Relaxed structures from a DFT study of these cases:
- an N vacancy with added 2 H near the interface of Al2O3 on Al0.25Ga0.75N(0001)
- an N vacancy near the interface of Al2O3 on Al0.25Ga0.75N(0001)

They can include metastable forms and reference structures, such as a clean host or a free molecule. Learned potentials proposed many of the starting structures, and made any amorphous part.

A periodic cell (Al71Ga56H6N74O79, charge -3), relaxed in r2SCAN:
286
Lattice="11.4785 0 0 -0.4415 11.47 0 -0.3357 -0.4538 23.5157" pbc="T T T"
N 3.488 0.89 -0.001
N 5.575 3.182 0.018
N 0.794 10.101 0.035
N 8.715 2.403 0.131
N 2.523 4.005 0.109
N 10.944 4.808 0.079
N 7.841 5.502 0.054
N 0.349 1.69 0.166
N 4.713 6.301 0.168
N 1.736 7.092 0.245
N 6.919 8.602 0.17
N 3.95 9.341 0.237
N 6.531 0.17 0.293
N 10.039 7.854 0.299
N 9.103 10.926 0.304
Al 5.169 1.462 0.716
Ga 2.175 2.183 0.709
Ga 10.469 3.019 0.723
Ga 7.344 3.724 0.681
Ga 4.321 4.476 0.744
Ga 2.56 10.628 0.746
Ga 1.212 5.265 0.78
Ga 9.571 6.01 0.795
Ga 6.533 6.771 0.771
Al 3.487 7.579 0.821
Ga 0.352 8.359 0.831
Ga 10.946 11.345 0.783
Al 8.276 0.724 0.867
Ga 8.665 9.096 0.888
Al 5.664 9.844 0.852
N 5.164 1.391 2.647
N 8.228 0.682 2.738
N 2.144 2.169 2.669
N 10.502 2.976 2.667
N 7.387 3.727 2.666
N 4.316 4.494 2.692
N 1.227 5.312 2.721
N 9.602 6.017 2.74
N 6.515 6.801 2.717
N 3.391 7.558 2.702
N 5.656 9.894 2.728
N 2.543 10.667 2.693
N 10.936 11.368 2.713
N 0.386 8.306 2.763
N 8.716 9.09 2.796
Al 6.491 0.183 3.342
Al 3.434 0.93 3.324
Ga 0.349 1.697 3.326
Ga 8.725 2.475 3.345
Ga 5.627 3.19 3.317
Ga 2.544 3.986 3.313
Ga 4.743 6.283 3.349
Ga 3.862 9.361 3.34
Ga 10.943 4.748 3.365
Ga 7.822 5.501 3.354
Al 1.677 7.048 3.36
Ga 10.063 7.808 3.378
Ga 6.943 8.581 3.407
Ga 0.798 10.116 3.381
Ga 9.154 10.892 3.387
N 6.507 0.168 5.229
N 3.391 0.889 5.215
N 2.545 3.995 5.237
N 1.659 7.035 5.245
N 0.284 1.713 5.254
N 8.77 2.471 5.286
N 5.633 3.198 5.257
N 10.92 4.702 5.308
N 7.802 5.535 5.295
N 4.79 6.31 5.292
N 10.027 7.832 5.316
N 6.982 8.555 5.345
N 3.834 9.377 5.271
N 0.814 10.119 5.307
N 9.161 10.83 5.324
Ga 8.271 0.672 5.929
Ga 5.148 1.414 5.932
Ga 2.079 2.205 5.899
Al 10.495 2.952 5.931
Ga 7.397 3.718 5.925
Ga 4.314 4.493 5.891
Ga 1.221 5.25 5.942
Ga 9.599 6.016 5.919
Al 6.522 6.798 5.912
Ga 3.42 7.577 5.926
Ga 0.347 8.322 5.94
Al 8.727 9.081 5.934
Ga 5.615 9.861 5.936
Al 2.543 10.626 5.923
Ga 11.387 -0.084 5.952
N 1.99 2.3 7.786
N 10.474 2.907 7.82
N 4.276 4.474 7.812
N 9.611 6 7.849
N 6.534 6.79 7.787
N 8.75 9.089 7.817
N 2.56 10.556 7.776
N -0.05 -0.057 7.888
N 8.285 0.692 7.865
N 5.14 1.414 7.853
N 7.427 3.679 7.861
N 1.24 5.236 7.894
N 3.429 7.595 7.862
N 0.34 8.297 7.872
N 5.57 9.847 7.869
Ga 4.755 6.271 8.425
Ga 6.487 0.179 8.543
Al 0.345 1.703 8.516
Al 8.748 2.433 8.458
Ga 5.609 3.182 8.489
Al 2.562 3.968 8.47
Ga 10.911 4.705 8.498
Ga 7.834 5.498 8.47
Ga 1.675 7.038 8.528
Ga 10.056 7.781 8.504
Ga 6.957 8.603 8.454
Al 3.829 9.359 8.519
Ga 0.835 10.087 8.535
Ga 9.21 10.886 8.504
Ga 3.315 0.94 8.658
H 3.873 0.027 10.14
N 8.801 2.45 10.335
N 4.805 6.228 10.329
N 0.303 1.711 10.417
N 5.651 3.236 10.405
N 2.668 4.062 10.359
N 7.836 5.51 10.412
N 10.055 7.733 10.448
N 6.965 8.649 10.381
N 3.87 9.245 10.418
N 9.284 10.871 10.436
N 6.545 0.132 10.46
N 10.877 4.688 10.468
N 1.677 6.99 10.497
N 0.86 9.957 10.482
Ga 2.412 2.044 10.828
Ga 7.426 3.673 10.896
Ga 1.24 5.157 10.917
Ga 8.309 0.649 11.044
Al 10.499 2.905 11.007
Al 4.413 4.512 10.977
Ga 6.519 6.825 10.958
Ga 3.5 7.476 11.029
Ga 8.77 9.114 10.975
Al 5.594 9.865 10.984
Ga 0.066 -0.13 11.128
Ga 0.335 8.228 11.124
Ga 4.908 1.419 11.157
Ga 9.548 5.989 11.159
Al 2.574 10.521 11.206
H 2.215 0.522 11.485
H 8.422 0.711 12.582
O 4.848 4.756 12.725
O 6.602 7.26 12.743
O 5.376 9.742 12.735
O 7.477 3.424 12.773
O 1.083 5.025 12.772
O 9.061 8.987 12.816
O 10.471 2.975 12.864
O 3.823 7.266 12.85
O 9.032 6.139 13.013
O -0.208 10.777 12.979
O 1.956 2.499 13.051
O 0.218 7.93 13.065
O 2.629 10.589 13.072
O 4.873 2.117 13.154
Al 8.147 7.671 13.541
Al 0.613 3.478 13.617
Al 5.855 3.482 13.573
Al 8.879 2.884 13.742
Al 5.26 8.118 13.689
Al 0.82 6.428 13.809
Al 4.257 10.609 13.807
Al 10.591 9.284 13.877
Al 3.372 2.336 14.041
Al 3.946 5.789 13.952
Al 1.638 -0.249 14.171
O 8.684 1.341 14.652
O 5.564 0.28 14.848
O -0.387 5.598 14.758
Al 9.312 5.758 14.791
O 2.328 6.203 14.763
O 6.941 8.523 14.766
O 3.972 3.94 14.881
O 4.259 9.199 14.882
O 0.425 0.855 15.038
O 5.097 6.674 14.966
O 9.487 7.648 15.032
O 3.08 0.857 15.063
O 6.625 2.98 15.146
O 9.068 3.985 15.079
O 9.474 10.219 15.09
O 0.756 9.745 15.163
Al 10.162 0.466 15.252
Al 7.018 1.107 15.407
O 0.747 3.423 15.399
O 7.529 5.852 15.557
Al 8.003 9.526 15.806
Al 6.481 7.221 16.017
Al 7.51 4.161 16.211
Al 4.489 0.767 16.311
Al -0.176 4.774 16.357
O 7.3 11.015 16.392
Al 0.538 1.963 16.521
Al 2.264 6.355 16.515
Al 4.359 3.994 16.606
Al 3.995 9.007 16.56
O 10.315 1.265 16.8
O 2.451 8.111 16.803
Al 0.971 9.19 16.789
O 9.698 5.731 16.913
Al 9.593 7.508 16.919
O 6.138 1.33 17.024
O 7.947 8.218 17.037
O 3.86 2.361 17.1
O 0.719 6.038 17.148
O 5.276 7.929 17.241
O 5.942 4.496 17.288
O 10.802 8.779 17.313
O 3.925 10.663 17.279
O 3.284 5.202 17.392
O -0.251 3.41 17.567
O 8.476 3.7 17.699
Al 7.17 0.284 17.896
O 1.519 1.366 17.976
Al 9.609 2.385 17.952
O 1.574 9.86 18.381
Al 9.065 5.257 18.589
O 8.473 1.111 18.651
Al 3.266 2.268 18.761
O 9.72 7.179 18.936
Al 5.057 7.591 18.958
Al 10.262 9.194 18.995
Al 1.509 -0.039 19.096
Al 5.888 4.567 19.098
O 5.896 10.708 19.059
O 2.097 3.607 19.215
O 8.678 10.039 19.223
Al 4.074 10.599 19.178
O -0.637 10.929 19.177
Al 0.27 3.365 19.326
Al 2.919 5.242 19.27
O 3.747 8.758 19.273
O 3.402 0.566 19.448
O 4.652 5.942 19.404
O 1.723 6.6 19.448
O 10.551 2.059 19.493
O 4.779 3.207 19.541
O 10.628 4.848 19.534
Al 1.955 8.404 19.525
Al 9.835 0.389 19.552
O 7.53 5.143 19.604
Al -0.154 6.589 19.662
Al 7.098 9.605 19.695
O 6.5 8.009 19.801
O 0.142 8.46 19.954
O 1.575 -0.303 21.01
O 6.703 1.99 21.204
O 0.539 3.517 21.213
O 3.033 5.032 21.189
O 3.988 10.565 21.175
O 9.281 0.533 21.282
O 2.057 8.642 21.345
O 3.401 2.211 21.437
Al 5.215 2.85 21.418
O 5.796 4.673 21.419
O 10.841 6.31 21.448
Al 3.181 0.396 21.539
O 8.923 3.768 21.464
Al 7.588 5.053 21.529
O 7.211 9.69 21.474
O 8.016 6.853 21.604
O 4.821 7.585 21.592
O 10.007 9.21 21.592
Al 0.472 9.542 21.607
Al 2.228 3.551 21.749
Al 10.588 4.482 21.671
Al 6.623 8.004 21.747
Al 8.322 2.041 21.754
Al 4.469 5.827 21.808
Al 3.68 8.956 21.892
Al 9.634 7.467 21.986
Al 8.728 10.399 22.004
H 0.012 1.215 22.66
H 1.36 6.659 22.741
H 6.223 -0.302 22.784

A periodic cell (Al71Ga56H6N74O79, charge -2, net moment 1 μB), relaxed in r2SCAN:
286
Lattice="11.4785 0 0 -0.4415 11.47 0 -0.3357 -0.4538 23.5157" pbc="T T T"
N 3.494 0.885 0
N 5.576 3.179 0.017
N 7.843 5.499 0.05
N 0.797 10.09 0.045
N 8.723 2.4 0.132
N 2.526 4 0.11
N 10.948 4.8 0.098
N 0.357 1.684 0.176
N 4.711 6.294 0.183
N 6.92 8.594 0.169
N 3.949 9.331 0.241
N 6.538 0.165 0.297
N 1.738 7.082 0.262
N 10.04 7.847 0.316
N 9.111 10.921 0.314
Al 5.176 1.459 0.712
Ga 2.181 2.178 0.714
Ga 10.478 3.009 0.735
Ga 7.352 3.722 0.675
Ga 2.563 10.623 0.749
Ga 4.319 4.469 0.751
Ga 1.219 5.257 0.798
Ga 9.572 6.002 0.805
Ga 6.537 6.764 0.772
Al 3.487 7.573 0.834
Ga 0.356 8.351 0.843
Al 5.667 9.836 0.845
Ga 10.956 11.341 0.793
Al 8.287 0.722 0.866
Ga 8.666 9.092 0.895
N 8.252 0.683 2.737
N 5.182 1.391 2.651
N 2.161 2.166 2.685
N 10.525 2.969 2.687
N 7.409 3.729 2.663
N 4.318 4.493 2.703
N 1.245 5.304 2.747
N 6.526 6.796 2.724
N 3.402 7.555 2.718
N 5.669 9.886 2.724
N 2.558 10.665 2.706
N 10.955 11.369 2.732
N 9.618 6.013 2.754
N 0.401 8.301 2.781
N 8.73 9.087 2.807
Al 6.52 0.174 3.313
Al 3.452 0.928 3.318
Ga 0.372 1.695 3.345
Ga 8.745 2.476 3.341
Ga 5.649 3.203 3.292
Ga 2.555 3.974 3.336
Ga 3.878 9.358 3.335
Ga 10.958 4.744 3.377
Ga 7.839 5.502 3.354
Ga 4.756 6.28 3.352
Al 1.69 7.042 3.374
Ga 10.078 7.804 3.383
Ga 6.958 8.575 3.402
Ga 0.813 10.111 3.386
Ga 9.174 10.888 3.385
N 6.562 0.154 5.199
N 3.431 0.888 5.231
N 5.67 3.23 5.236
N 0.329 1.714 5.3
N 8.804 2.474 5.296
N 2.562 3.97 5.285
N 10.946 4.7 5.335
N 7.828 5.543 5.305
N 4.807 6.307 5.307
N 1.68 7.028 5.271
N 10.053 7.833 5.332
N 7.004 8.551 5.35
N 3.86 9.375 5.281
N 0.844 10.117 5.328
N 9.197 10.825 5.333
Ga 5.235 1.433 5.817
Ga 8.316 0.674 5.91
Ga 2.115 2.186 5.93
Al 10.525 2.952 5.944
Ga 7.434 3.73 5.911
Ga 4.335 4.494 5.897
Ga 9.624 6.019 5.924
Al 6.542 6.797 5.912
Ga 3.443 7.575 5.926
Ga 0.367 8.321 5.948
Al 8.75 9.076 5.93
Ga 5.648 9.86 5.912
Al 2.572 10.617 5.897
Ga -0.066 -0.091 5.963
Ga 1.244 5.244 5.961
N 5.277 1.453 7.724
N 10.529 2.898 7.847
N 4.288 4.468 7.839
N 6.544 6.793 7.796
N 8.767 9.084 7.822
N 2.595 10.595 7.793
N -0.024 -0.064 7.915
N 8.341 0.702 7.858
N 2.096 2.195 7.914
N 7.467 3.696 7.863
N 1.281 5.202 7.934
N 9.639 6.005 7.865
N 3.449 7.62 7.877
N 0.374 8.313 7.897
N 5.599 9.868 7.859
Ga 3.515 0.925 8.329
Ga 5.658 3.209 8.44
Ga 4.766 6.28 8.425
Ga 6.972 8.604 8.446
Ga 6.56 0.188 8.474
Al 8.78 2.445 8.456
Al 2.594 3.928 8.527
Ga 10.932 4.709 8.513
Ga 7.858 5.515 8.472
Ga 1.698 7.034 8.528
Ga 10.078 7.787 8.514
Al 3.866 9.381 8.498
Ga 9.229 10.87 8.494
Al 0.352 1.675 8.566
Ga 0.849 10.098 8.563
H 4.001 0.945 9.853
N 8.776 2.476 10.338
N 4.756 6.252 10.34
N 6.588 0.173 10.414
N 5.602 3.207 10.386
N 2.654 3.888 10.421
N 7.815 5.517 10.421
N 6.93 8.666 10.378
N 3.825 9.451 10.392
N 9.243 10.843 10.434
N 0.213 1.673 10.482
N 10.886 4.692 10.481
N 1.699 6.998 10.498
N 10.067 7.746 10.463
N 0.877 10.042 10.528
Ga 7.399 3.695 10.916
Ga 1.269 5.134 10.904
Ga 8.35 0.67 11.035
Al 10.451 2.937 11.048
Al 4.359 4.506 10.99
Ga 6.492 6.835 10.961
Ga 3.492 7.604 10.988
Ga 8.742 9.087 10.995
Al 5.594 9.917 10.98
Ga 5.213 1.423 11.11
Ga 0.356 8.248 11.146
Ga -0.045 -0.18 11.178
Ga 2.075 1.911 11.21
Ga 9.55 5.992 11.172
Al 2.52 10.713 11.292
H 4.473 0.101 11.76
H 8.398 0.721 12.574
O 4.762 4.807 12.73
O 1.12 5.047 12.739
O 6.608 7.276 12.739
O 5.407 9.809 12.732
O 7.333 3.381 12.767
O 3.86 7.441 12.8
O 9.05 8.96 12.83
O 4.692 2.163 12.896
O 10.379 3.016 12.883
O 9.016 6.097 13.021
O -0.275 10.759 13.011
O 1.786 2.526 13.102
O 0.21 7.916 13.071
O 2.513 10.6 13.109
Al 5.682 3.466 13.628
Al 8.158 7.631 13.554
Al 8.758 2.86 13.742
Al 0.471 3.626 13.705
Al 5.327 8.218 13.693
Al 3.949 5.983 13.836
Al 0.806 6.416 13.795
Al 4.207 10.657 13.762
Al 10.561 9.233 13.935
Al 3.269 2.286 14.011
Al 1.119 11.184 14.23
O 8.638 1.296 14.633
O -0.38 5.38 14.635
O 2.361 6.201 14.689
O 5.488 0.387 14.771
Al 9.312 5.698 14.807
O 6.96 8.519 14.761
O 4.079 3.717 14.857
O 5.086 6.728 14.938
O 4.289 9.271 14.868
O 3.021 0.834 15.05
O 9.57 7.592 15.012
O 0.385 0.814 15.084
O 6.614 2.938 15.109
O 9.002 3.944 15.074
O 9.438 10.198 15.123
O 0.697 9.684 15.167
Al 10.119 0.453 15.268
Al 6.979 1.091 15.405
O 0.798 3.387 15.451
O 7.51 5.84 15.547
Al 7.971 9.531 15.839
Al 6.485 7.216 16.018
Al 7.469 4.136 16.198
Al 4.439 0.777 16.313
Al -0.145 4.75 16.366
O 7.219 11 16.389
Al 2.312 6.371 16.451
Al 4.011 9.032 16.544
Al 0.514 1.937 16.557
Al 4.33 3.924 16.601
O 2.482 8.121 16.748
O 10.263 1.282 16.798
Al 0.96 9.14 16.796
O 9.721 5.696 16.851
Al 9.62 7.481 16.913
O 6.098 1.329 17.009
O 0.71 6.138 16.952
O 7.96 8.175 17.003
O 3.804 2.32 17.134
O 5.284 7.944 17.225
O 5.912 4.455 17.261
O 3.249 5.162 17.33
O 10.783 8.779 17.322
O 3.906 10.672 17.271
O -0.26 3.41 17.58
O 8.451 3.707 17.688
Al 7.121 0.291 17.904
O 1.473 1.342 18.003
Al 9.571 2.39 17.964
O 1.552 9.829 18.379
O 8.439 1.104 18.647
Al 9.059 5.254 18.573
Al 3.26 2.257 18.811
O 9.706 7.132 18.891
Al 5.048 7.588 18.945
Al 10.246 9.199 18.996
Al 1.491 -0.065 19.108
Al 5.875 4.559 19.082
O 5.866 10.706 19.065
O 2.083 3.602 19.21
O 8.652 10.027 19.197
Al 4.049 10.581 19.186
O -0.66 10.922 19.19
Al 0.252 3.351 19.341
Al 2.904 5.233 19.251
O 4.632 5.931 19.338
O 3.725 8.74 19.253
O 1.678 6.576 19.381
O 3.38 0.544 19.456
O 10.513 2.058 19.496
O 4.774 3.197 19.538
O 10.624 4.846 19.516
Al 1.933 8.379 19.527
Al 9.808 0.384 19.55
O 7.515 5.14 19.586
Al -0.189 6.579 19.691
Al 7.076 9.613 19.709
O 6.484 8.014 19.795
O 0.112 8.437 19.955
O 1.567 -0.331 21.015
O 6.703 1.995 21.202
O 0.529 3.512 21.215
O 3.023 5.039 21.174
O 3.968 10.539 21.171
O 9.263 0.519 21.278
O 2.042 8.603 21.341
O 3.387 2.205 21.42
Al 5.214 2.849 21.423
O 5.782 4.678 21.408
Al 3.171 0.382 21.543
O 8.92 3.769 21.462
Al 7.581 5.052 21.52
O 10.819 6.296 21.458
O 7.206 9.685 21.481
O 8.01 6.85 21.595
O 4.81 7.567 21.583
O 9.996 9.198 21.596
Al 0.461 9.523 21.621
Al 2.221 3.553 21.75
Al 10.58 4.47 21.7
Al 6.614 7.995 21.745
Al 8.322 2.038 21.756
Al 4.455 5.818 21.831
Al 3.664 8.934 21.895
Al 9.621 7.46 22.008
Al 8.724 10.392 22.016
H 0.019 1.207 22.67
H 6.232 -0.307 22.787
H 1.364 6.648 22.756

A periodic cell (Al71Ga56H6N74O79, charge -2, net moment 1 μB), relaxed in r2SCAN:
286
Lattice="11.4785 0 0 -0.4415 11.47 0 -0.3357 -0.4538 23.5157" pbc="T T T"
N 3.499 0.885 0.005
N 5.585 3.178 0.024
N 0.804 10.091 0.048
N 8.732 2.398 0.138
N 2.533 3.999 0.113
N 10.955 4.798 0.099
N 7.851 5.497 0.056
N 0.364 1.682 0.181
N 4.72 6.292 0.183
N 6.93 8.592 0.171
N 3.956 9.331 0.239
N 6.547 0.164 0.297
N 1.744 7.082 0.262
N 10.048 7.844 0.316
N 9.119 10.919 0.315
Al 5.184 1.456 0.718
Ga 2.189 2.178 0.72
Ga 10.486 3.007 0.741
Ga 7.359 3.719 0.682
Ga 4.329 4.466 0.755
Ga 1.226 5.255 0.8
Ga 9.58 6 0.807
Ga 6.545 6.763 0.774
Al 3.496 7.572 0.833
Ga 0.364 8.351 0.845
Al 5.676 9.835 0.846
Ga 2.572 10.622 0.751
Ga 10.962 11.339 0.798
Al 8.294 0.719 0.872
Ga 8.675 9.09 0.897
N 8.261 0.677 2.742
N 5.191 1.386 2.651
N 2.17 2.163 2.683
N 10.535 2.965 2.688
N 7.416 3.721 2.668
N 4.33 4.486 2.705
N 1.254 5.3 2.746
N 6.537 6.792 2.722
N 3.412 7.55 2.714
N 5.68 9.883 2.723
N 2.568 10.662 2.702
N 10.966 11.365 2.733
N 9.628 6.008 2.754
N 0.41 8.3 2.779
N 8.742 9.084 2.806
Al 6.524 0.172 3.327
Al 3.462 0.925 3.327
Ga 8.754 2.47 3.349
Ga 5.655 3.19 3.309
Ga 2.565 3.969 3.342
Ga 3.888 9.356 3.337
Ga 0.385 1.69 3.355
Ga 10.968 4.739 3.381
Ga 7.848 5.495 3.356
Ga 4.766 6.275 3.351
Al 1.699 7.039 3.374
Ga 10.088 7.801 3.386
Ga 6.969 8.572 3.404
Ga 0.827 10.11 3.395
Ga 9.185 10.885 3.394
N 6.562 0.152 5.208
N 3.437 0.885 5.224
N 5.672 3.209 5.249
N 0.344 1.708 5.3
N 8.815 2.467 5.295
N 2.57 3.966 5.28
N 10.955 4.694 5.331
N 7.838 5.531 5.3
N 4.82 6.3 5.298
N 1.688 7.026 5.265
N 10.065 7.827 5.328
N 7.02 8.543 5.343
N 3.873 9.369 5.269
N 0.859 10.116 5.327
N 9.21 10.822 5.335
Ga 8.318 0.665 5.918
Ga 5.214 1.41 5.883
Al 10.539 2.942 5.949
Ga 7.437 3.716 5.918
Ga 4.345 4.486 5.897
Ga 9.633 6.013 5.925
Al 6.555 6.789 5.91
Ga 3.455 7.572 5.918
Al 8.764 9.072 5.934
Ga 5.66 9.853 5.913
Al 2.594 10.623 5.925
Ga -0.047 -0.094 5.976
Ga 2.14 2.173 5.964
Ga 1.255 5.241 5.959
Ga 0.381 8.324 5.954
N 5.254 1.419 7.784
N 10.538 2.89 7.848
N 4.299 4.469 7.829
N 6.563 6.782 7.789
N 8.786 9.079 7.822
N 5.625 9.842 7.847
N 2.635 10.572 7.779
N -0.002 -0.066 7.925
N 8.352 0.688 7.856
N 2.095 2.227 7.906
N 7.475 3.683 7.857
N 1.284 5.216 7.925
N 9.647 5.999 7.859
N 3.465 7.598 7.858
N 0.381 8.316 7.893
Ga 4.783 6.273 8.417
Ga 6.992 8.593 8.446
Ga 6.563 0.169 8.493
Al 8.788 2.432 8.452
Ga 5.655 3.184 8.453
Al 2.602 3.94 8.5
Ga 10.939 4.702 8.504
Ga 7.866 5.498 8.472
Ga 1.708 7.047 8.515
Ga 10.094 7.782 8.513
Al 3.884 9.363 8.471
Ga 9.248 10.869 8.499
Al 0.392 1.676 8.561
Ga 0.903 10.109 8.578
Ga 3.476 0.924 8.682
H 2.457 0.274 9.866
N 8.8 2.461 10.328
N 4.779 6.253 10.328
N 6.603 0.137 10.421
N 5.63 3.233 10.377
N 2.648 3.999 10.415
N 7.826 5.502 10.418
N 6.958 8.649 10.376
N 3.864 9.374 10.372
N 9.272 10.853 10.437
N 0.275 1.701 10.501
N 10.888 4.693 10.473
N 1.699 7.026 10.483
N 10.058 7.724 10.461
N 0.841 9.964 10.555
Ga 4.932 1.347 10.862
Ga 7.403 3.664 10.896
Ga 1.24 5.216 10.899
Ga 8.334 0.661 11.041
Al 10.456 2.938 11.045
Al 4.415 4.52 10.974
Ga 6.512 6.825 10.958
Ga 3.507 7.564 11.002
Ga 8.759 9.094 10.986
Al 5.614 9.9 10.966
Al 2.562 10.625 11.148
Ga -0.011 -0.185 11.171
Ga 2.031 2.279 11.174
Ga 9.539 5.983 11.166
Ga 0.33 8.226 11.156
H 2.817 0.977 11.583
H 8.481 0.742 12.575
O 4.819 4.778 12.713
O 1.098 5.106 12.732
O 6.602 7.279 12.737
O 5.372 9.796 12.714
O 7.372 3.35 12.752
O 3.843 7.349 12.817
O 9.057 8.97 12.827
O 4.657 2.119 12.935
O 10.392 3.038 12.881
O 9.016 6.107 13.018
O 2.57 10.657 13.019
O -0.254 10.782 13.013
O 1.778 2.631 13.1
O 0.204 7.935 13.089
Al 5.721 3.399 13.54
Al 8.153 7.644 13.547
Al 8.784 2.847 13.728
Al 0.45 3.696 13.723
Al 5.284 8.179 13.681
Al 0.81 6.449 13.819
Al 4.213 10.656 13.761
Al 3.955 5.869 13.889
Al 10.568 9.261 13.917
Al 3.257 2.339 14.013
Al 1.593 -0.265 14.204
O -0.381 5.384 14.643
O 8.642 1.305 14.654
O 2.345 6.208 14.721
O 5.497 0.355 14.796
O 3.987 3.852 14.843
Al 9.3 5.701 14.801
O 6.952 8.523 14.76
O 5.082 6.713 14.95
O 4.256 9.255 14.854
O 3.016 0.863 15.037
O 9.561 7.588 15.017
O 0.395 0.827 15.075
O 6.561 2.94 15.1
O 8.985 3.943 15.061
O 9.45 10.2 15.12
O 0.74 9.714 15.163
Al 10.131 0.456 15.27
Al 6.978 1.093 15.407
O 0.789 3.402 15.463
O 7.511 5.843 15.553
Al 7.975 9.531 15.832
Al 6.482 7.219 16.012
Al 7.452 4.133 16.18
Al 4.445 0.782 16.301
Al -0.153 4.756 16.381
O 7.232 11.001 16.393
Al 2.297 6.379 16.475
Al 4.007 9.032 16.535
Al 0.52 1.942 16.55
Al 4.321 3.96 16.582
O 10.279 1.274 16.808
O 2.477 8.127 16.773
Al 0.97 9.167 16.794
O 9.717 5.694 16.857
Al 9.622 7.484 16.908
O 6.103 1.331 17.016
O 0.698 6.138 16.986
O 7.965 8.185 17.008
O 3.814 2.343 17.105
O 5.284 7.952 17.226
O 5.905 4.468 17.255
O 10.794 8.785 17.314
O 3.904 10.675 17.266
O 3.245 5.179 17.356
O -0.265 3.411 17.589
O 8.444 3.7 17.677
Al 7.128 0.291 17.903
O 1.491 1.353 18.002
Al 9.573 2.388 17.962
O 1.56 9.842 18.387
Al 9.055 5.248 18.566
O 8.444 1.103 18.653
Al 3.257 2.261 18.782
O 9.713 7.139 18.89
Al 5.051 7.591 18.944
Al 10.255 9.202 18.987
Al 1.498 -0.055 19.112
Al 5.875 4.558 19.071
O 5.87 10.704 19.064
O 2.086 3.603 19.218
O 8.662 10.028 19.21
Al 4.051 10.586 19.179
O -0.652 10.927 19.189
Al 0.253 3.353 19.345
Al 2.909 5.236 19.26
O 3.731 8.744 19.266
O 4.64 5.934 19.354
O 1.684 6.58 19.397
O 3.388 0.555 19.455
O 10.515 2.059 19.502
O 4.775 3.199 19.535
O 10.62 4.846 19.525
Al 1.937 8.384 19.526
Al 9.813 0.385 19.553
O 7.516 5.133 19.587
Al -0.185 6.582 19.684
Al 7.082 9.611 19.705
O 6.488 8.012 19.797
O 0.117 8.443 19.955
O 1.571 -0.321 21.021
O 6.708 1.994 21.208
O 0.534 3.512 21.221
O 3.027 5.04 21.183
O 3.973 10.547 21.174
O 9.271 0.521 21.284
O 2.045 8.61 21.344
O 3.399 2.208 21.434
Al 5.219 2.849 21.419
O 5.788 4.675 21.419
Al 3.178 0.387 21.546
O 8.924 3.768 21.468
Al 7.584 5.048 21.52
O 10.827 6.299 21.459
O 7.211 9.684 21.481
O 8.017 6.847 21.597
O 4.818 7.57 21.591
O 10.005 9.198 21.605
Al 0.466 9.528 21.621
Al 10.585 4.472 21.697
Al 6.621 7.994 21.745
Al 8.328 2.037 21.76
Al 2.229 3.552 21.751
Al 4.464 5.819 21.829
Al 3.67 8.938 21.892
Al 9.628 7.46 22.007
Al 8.729 10.391 22.016
H 0.025 1.205 22.675
H 6.241 -0.306 22.787
H 1.369 6.647 22.757
